Computed values

1. CrAg3F7 (space group Cm, monoclinic): r2SCAN+U (remark: may be too low, without LO-TO splitting) upper limit of the phonon spectrum 533 1/cm
2. MnNiSm2O6 (space group P21/c, monoclinic): r2SCAN+U upper limit of the phonon spectrum 670 1/cm, highest long-wavelength LO phonon frequency ω_LO 660 1/cm, ⟨ω_ph⟩ 344 1/cm, Debye temperature Θ_D based on the mean phonon frequency ⟨ω⟩ 660 K, maximum phonon gap 14 1/cm, zero-point energy (ZPE) 64.0 meV/atom
3. CaYO4 (space group Cm, monoclinic): DFT-r2SCAN (remark: has imaginary modes; may be too low, without LO-TO splitting) upper limit of the phonon spectrum 1199 1/cm
4. Ca2SnTe3 (space group Immm): r2SCAN+rVV10 upper limit of the phonon spectrum 208 1/cm, highest long-wavelength LO phonon frequency ω_LO 208 1/cm, ⟨ω_ph⟩ 108 1/cm, Debye temperature Θ_D based on the mean phonon frequency ⟨ω⟩ 208 K, maximum phonon gap 24 1/cm, zero-point energy (ZPE) 20.1 meV/atom
5. Ir4Si5 (space group P21/m): DFT-r2SCAN upper limit of the phonon spectrum 506 1/cm, ⟨ω_ph⟩ 252 1/cm, Debye temperature Θ_D based on the mean phonon frequency ⟨ω⟩ 484 K, maximum phonon gap 48 1/cm, zero-point energy (ZPE) 46.9 meV/atom, c_V(298 K) 0.214 J g⁻¹ K⁻¹
6. Sn2Zn2SbAs3 (space group C2, monoclinic): r2SCAN+rVV10 (remark: may be too low, without LO-TO splitting) upper limit of the phonon spectrum 238 1/cm
7. Sr4MnF10 (space group I4/m): r2SCAN+U upper limit of the phonon spectrum 393 1/cm, highest long-wavelength LO phonon frequency ω_LO 393 1/cm, ⟨ω_ph⟩ 217 1/cm, Debye temperature Θ_D based on the mean phonon frequency ⟨ω⟩ 417 K, maximum phonon gap 0 1/cm, zero-point energy (ZPE) 40.4 meV/atom
8. Ba2PCl (space group R-3m): r2SCAN+rVV10 upper limit of the phonon spectrum 263 1/cm, highest long-wavelength LO phonon frequency ω_LO 263 1/cm, ⟨ω_ph⟩ 119 1/cm, Debye temperature Θ_D based on the mean phonon frequency ⟨ω⟩ 228 K, maximum phonon gap 0 1/cm, zero-point energy (ZPE) 22.2 meV/atom
9. Ag2LaF6 (space group C2/m, monoclinic): DFT-r2SCAN (remark: has imaginary modes; may be too low, without LO-TO splitting) upper limit of the phonon spectrum 498 1/cm
10. SiSeS (space group Ima2, orthorhombic): r2SCAN+rVV10 upper limit of the phonon spectrum 598 1/cm, highest long-wavelength LO phonon frequency ω_LO 589 1/cm, ⟨ω_ph⟩ 259 1/cm, Debye temperature Θ_D based on the mean phonon frequency ⟨ω⟩ 497 K, maximum phonon gap 34 1/cm, zero-point energy (ZPE) 48.2 meV/atom
11. CaPtGeO6 (space group P-31c): DFT-r2SCAN (remark: may be too low, without LO-TO splitting) upper limit of the phonon spectrum 689 1/cm
12. Ba2Sb (space group I4/mmm, tetragonal): r2SCAN+rVV10 upper limit of the phonon spectrum 115 1/cm, ⟨ω_ph⟩ 70 1/cm, Debye temperature Θ_D based on the mean phonon frequency ⟨ω⟩ 133 K, maximum phonon gap 0 1/cm, zero-point energy (ZPE) 12.9 meV/atom, c_V(298 K) 0.187 J g⁻¹ K⁻¹
13. PtInF6 (space group P-1): DFT-r2SCAN upper limit of the phonon spectrum 607 1/cm, highest long-wavelength LO phonon frequency ω_LO 607 1/cm, ⟨ω_ph⟩ 267 1/cm, Debye temperature Θ_D based on the mean phonon frequency ⟨ω⟩ 513 K, maximum phonon gap 54 1/cm, zero-point energy (ZPE) 49.7 meV/atom
14. γ-sodium borohydride: DFT-r2SCAN upper limit of the phonon spectrum 2469 1/cm, ⟨ω_ph⟩ 985 1/cm, Debye temperature Θ_D based on the mean phonon frequency ⟨ω⟩ 1889 K, maximum phonon gap 1083 1/cm, zero-point energy (ZPE) 183.1 meV/atom, c_V(298 K) 1.88 J g⁻¹ K⁻¹
15. VAuS2 (space group P63/mmc, hexagonal): DFT-r2SCAN (remark: may be too low, without LO-TO splitting) upper limit of the phonon spectrum 496 1/cm
16. RuRh2MgO6 (space group R3, rhombohedral): DFT-r2SCAN (remark: may be too low, without LO-TO splitting) upper limit of the phonon spectrum 639 1/cm
17. Mn2Cd3Te5 (space group I-4m2, tetragonal): r2SCAN+rVV10 upper limit of the phonon spectrum 203 1/cm, highest long-wavelength LO phonon frequency ω_LO 203 1/cm
18. IrCoLaO6 (space group P312, trigonal): r2SCAN+U upper limit of the phonon spectrum 740 1/cm, ⟨ω_ph⟩ 370 1/cm, Debye temperature Θ_D based on the mean phonon frequency ⟨ω⟩ 710 K, maximum phonon gap 114 1/cm, zero-point energy (ZPE) 68.8 meV/atom, c_V(298 K) 0.346 J g⁻¹ K⁻¹
19. Al3Ni5 (space group Cmmm, orthorhombic): DFT-r2SCAN upper limit of the phonon spectrum 418 1/cm, ⟨ω_ph⟩ 240 1/cm, Debye temperature Θ_D based on the mean phonon frequency ⟨ω⟩ 461 K, maximum phonon gap 28 1/cm, zero-point energy (ZPE) 44.7 meV/atom, c_V(298 K) 0.472 J g⁻¹ K⁻¹
20. CrY2SbO7 (space group Imma, orthorhombic): r2SCAN+U upper limit of the phonon spectrum 805 1/cm, ⟨ω_ph⟩ 371 1/cm, Debye temperature Θ_D based on the mean phonon frequency ⟨ω⟩ 712 K, maximum phonon gap 12 1/cm, zero-point energy (ZPE) 69.0 meV/atom, c_V(298 K) 0.446 J g⁻¹ K⁻¹
21. TiPO4F (space group C2/c, monoclinic): DFT-r2SCAN upper limit of the phonon spectrum 1215 1/cm, highest long-wavelength LO phonon frequency ω_LO 1213 1/cm, ⟨ω_ph⟩ 475 1/cm, Debye temperature Θ_D based on the mean phonon frequency ⟨ω⟩ 911 K, maximum phonon gap 279 1/cm, zero-point energy (ZPE) 88.3 meV/atom
22. Na4IrO4 (space group I4/m): DFT-r2SCAN upper limit of the phonon spectrum 709 1/cm, ⟨ω_ph⟩ 292 1/cm, Debye temperature Θ_D based on the mean phonon frequency ⟨ω⟩ 560 K, maximum phonon gap 110 1/cm, zero-point energy (ZPE) 54.3 meV/atom, c_V(298 K) 0.534 J g⁻¹ K⁻¹
23. WNbBa2N5 (space group Cmc21, orthorhombic): DFT-r2SCAN upper limit of the phonon spectrum 951 1/cm, highest long-wavelength LO phonon frequency ω_LO 951 1/cm, ⟨ω_ph⟩ 338 1/cm, Debye temperature Θ_D based on the mean phonon frequency ⟨ω⟩ 649 K, maximum phonon gap 43 1/cm, zero-point energy (ZPE) 62.9 meV/atom
24. calcium selenite (space group Pnma, orthorhombic): DFT-r2SCAN upper limit of the phonon spectrum 821 1/cm, highest long-wavelength LO phonon frequency ω_LO 821 1/cm, ⟨ω_ph⟩ 340 1/cm, Debye temperature Θ_D based on the mean phonon frequency ⟨ω⟩ 653 K, maximum phonon gap 173 1/cm, zero-point energy (ZPE) 63.3 meV/atom